We ran PBEsol on Janus SnSeS (carriers: electrons, per-atom: 0.1) and found that its superconducting Tc for n-type doping of 0.1 electrons/atom is 9.5 K, its superconducting Tc from an anisotropic calculation with 0.1 excess electrons/atom is 9.5 K, its electron-phonon coupling constant λ at a doping of 0.1 electrons per atom is 0.91 and its logarithmically averaged phonon energy ħω_log with 0.1 added electrons per atom is 13.3 meV.